First-principles data

Task: estimate the DFT-r2SCAN result for CoPdRhS₄ (space group Imma).
Answer: L* value 73, CIELAB red-green coordinate a* 0.00, colour coordinate b* -2 and CIELAB chroma 2

Q: What does DFT-r2SCAN give for Ti₂Ir (space group Cmcm)?
A: The L* value is 81, the CIELAB red-green coordinate a* is 1, the colour coordinate b* is 7 and the CIELAB chroma is 7.

Task: estimate the DFT-r2SCAN result for MoMnCo₂ (space group Fm3̄m).
Answer: L* value 82, CIELAB red-green coordinate a* 4, colour coordinate b* -4 and CIELAB chroma 6

Task: estimate the DFT-r2SCAN result for Co₃Ir (space group Imm2).
Answer: L* value 86, CIELAB red-green coordinate a* 1, colour coordinate b* -1 and CIELAB chroma 1